When the band of the Hf-O stretch of OH bonded to Al and Hf (one mode per cell) at the reacting site after the step O-H* + AlEt3 → O-AlEt2* + C2H6 on hydroxylated monoclinic HfO2(-111), with 2.3 terminal OH and 2.3 bridging OH per nm² (1.3 nm² cell) is calculated with DFT (PBEsol) (remark: the product may have lower forms), the average length of the stretching bonds is 2.150 Å. We ran harmonic transition-state theory on optB88-vdW//rev-vdW-DF2 on the surface reaction N2O* → NO* + N* over Mo(110) in the presence of 2.3 adsorbed acac groups per nm² (1.75 nm² cell, acac: acetylacetonate) (remark: the same calculation in rev-vdW-DF2 missed its lab check on clean surfaces' barriers; the layer rearranges into a higher form than its reference, and a lower one may exist; an adsorbed state may be short-lived; it may split as it lands; the layer has a lower arrangement that the search missed; the barrier may be too high, as the path starts above the reactants' lowest state) and found that its base-10 logarithm of the forward reaction rate constant in s⁻¹ at 200 °C is 3.6, its base-10 logarithm of the forward reaction rate constant in s⁻¹ at 300 °C is 5.2 and its base-10 logarithm of the forward reaction rate constant in s⁻¹ at 400 °C is 6.4. We ran DFT (PBEsol) on a kink in the close-packed type-B ledge, whose riser is a triangular microfacet, on the (111) surface of aluminum (space group Fm-3m) (unreconstructed, from the vicinal (17 19 9) surface with kinks 12.8 Å apart and terraces 8.2 Å wide, mean over the Al atoms with 9 neighbours within 3.41 Å) and found that its z − z_bulk (z along the outward normal of the vicinal surface) is 0.00 Å and its mean signed deviation of bond lengths from their bulk values is -0.7 %. When a surface O atom (bonded to H and 2 Zr, and to Al of the adsorbate; level with the adsorbate-free surface's top heavy atom) beside the adsorbed product of the step O-H* + AlMe2(OiPr) → O-AlMe(OiPr)* + CH4 on hydroxylated (001) surface of monoclinic ZrO2 with 7.5 bridging OH groups per nm² (coverage 0.93 per nm²) is calculated with r2SCAN ΔSCF on r2SCAN+rVV10 geometries (remark: its lab check passed, but had no case like this; the product may have lower forms), the BE(O 1s) relative to E_vac of the surface prior to adsorption (single-line experimental calibration) is 536.89 eV, the O 1s BE shift from the substrate signal is 1.87 eV, the initial-state part of BE(O 1s) − BE(substrate O 1s) is 0.65 eV and the final-state term of ΔEB(O 1s) relative to the substrate peak is 1.22 eV. When the gas-phase ion-pair formation e⁻ + Co(CO)(NO)(py) → Co(CO)(py)⁺ + NO⁻ + e⁻ (py: pyridine) is calculated with r2SCAN-D4//ωB97X-D3(BJ) (remark: not checked against measurements), the thermochemical onset at 0 K is 7.86 eV. We ran B2GP-PLYP-D3(BJ)//ωB97X-D3(BJ) on the gas-phase dissociative ionization e⁻ + Cu(NMe2)2 → Cu(NMe2) + NMe2⁺ (rearranged) + 2 e⁻ (remark: not checked against measurements) and found that its thermochemical onset at 0 K is 7.61 eV. We ran ωB97M-V//ωB97X-D3(BJ) on the gas-phase dissociation BMe2(dmae) → BMe2 + dmae (dmae: 2-dimethylaminoethoxo) (remark: not checked against measurements) and found that its BDE at 0 K is 5.97 eV. When an In atom (with a share of the trapped electrons; neighbours O at 2.10, 2.13, 2.18 and 2.47 Å; H at 2.29 Å; nearest metal In at 3.18 Å; 1.85 Å from the defect) at an O vacancy holding one H (charge -1; as H on metal; the missing O was bonded to 4 In; nearest metals In at 1.9 Å, In at 1.9 Å, In at 2.2 Å, In at 2.7 Å and In at 3.9 Å) in amorphous InGaZnO_x (In/Ga/Zn molar ratio 4/1/1) is calculated with DFT (r2SCAN) (remark: a learned potential made the glass; it may ionize in a larger cell; metals trap two of the electrons, and in HSE06 such forms are almost never as stable as charge +1), the change in s-orbital occupation in the atomic sphere relative to the same atom in the defect-free structure is 0.05. We ran PBE0-D3(BJ)//ωB97X-D3(BJ) on the protolytic elimination of HCl from TaCl3I2 + HI to form TaCl2I3 in the gas phase (remark: the same calculation in ωB97M-V missed its lab check on transition metals' reaction enthalpies) and found that its H(products) − H(reactants) at 298 K is 8.8 kJ mol⁻¹. When formation of cyclo[CH2CH2CH2CH2CH2CH2CH2CH]* and H* from cyclo[CH2CH2CH2CH2CH2CH2CH2CH2]* on the Ir(100) facet is calculated with rev-vdW-DF2, the C–H distance in the transition state, breaking bond is 1.50 Å, the magnitude of the TS imaginary frequency with the slab atoms held fixed is 871 cm-1, the net adsorbate charge at the transition state from Bader analysis is 0.09 e and the ΔZPE‡ (forward) is -0.08 eV. When Si on Al's site next to interstitial O in α-Al2O3 (space group R-3c) (charge -3, C1 symmetry) is calculated with RPBE at r2SCAN's lattice (remark: may depend on the cell's size and k-points), the average distance between the defect Si atom and 3 neighboring O atoms is 1.771 Å and the shortest O–Al bond length at the defect is 1.771 Å. When the Si_2Ge≡Ge• dangling bond with added F, near the SiO2/relaxed Si0.5Ge0.5(001) interface (0.9 Å into the Si0.5Ge0.5 from interface 1) is calculated with HISS (remark: one site in one model; one charge is only metastable; a lower structure may be missing; the passivant doesn't stay bonded at the defect; the defect moves or rebonds away from this site; the same calculation in HSE06 missed its lab check), the energy of the 0/-1 transition level relative to the valence-band edge of Si0.5Ge0.5 is 1.83 eV, the energy of the 0/-2 transition level relative to the valence-band edge of Si0.5Ge0.5 is 1.68 eV and the energy of the -1/-2 transition level relative to the valence-band edge of Si0.5Ge0.5 is 1.53 eV. We ran optB88-vdW//rev-vdW-DF2 on CCO* → C2* + O* on Rh(211) already carrying 3.7 × 10¹⁴ CHC/cm² (1.07 nm² cell) (remark: not checked against measurements) and found that its reaction energy with each species adsorbed separately is 1.23 eV. We ran rev-vdW-DF2//r2SCAN+rVV10 on the reaction SiH2(NHtBu)2 → SiH2(NHtBu)* + NHtBu* (dissociative adsorption) on clean TiN(100) (1.16 nm² cell) (remark: r2SCAN+rVV10 missed its lab check on barriers; a higher saddle may lie on the way; its electronic state is in doubt; the saddle may be that of another motion) and found that its activation barrier from the adsorbed state is 1.23 eV, its energy of the transition state above the separated reactants is -0.92 eV, its reverse barrier is 0.09 eV and its overall barrier height, largest energy difference between any state and a later, higher one is 1.23 eV. When the Sn–Be complex (Sn_C–Be_C) in cubic diamond (carbon) (charge +1, spin 1/2, about Cs symmetry, nucleus: C with 4 C at 1.52 to 1.56 Å, 1.52 Å from the atom with the most spin, mean of 2 alike) is calculated with PBEsol on HSE06 geometries, the ¹³C Fermi contact term a is -4.21 MHz, the dipolar part of the ¹³C hyperfine interaction, (A∥ − A_iso)/2 is 2.42 MHz and the N↑ − N↓ in the atom's Voronoi cell is 0.015 electrons. When the etch step F2(g) → F (on the site's neighbour Si) + F (on the site's own Si), with the surface's Si-Si parted (the first reaction of F2 near the Si-Si back bond of (*Si)(*SiH)SiF2; once the site has reacted with 1 HF) on slab of Si(110) whose top-layer atoms are each capped with one H (1.25 nm² cell) is calculated with rev-vdW-DF2//r2SCAN+rVV10 (remark: not checked against measurements), the adsorption energy E_ads before reaction (negative = exothermic) is -0.10 eV and the energy change on forming the product from the separated reactants is -7.10 eV.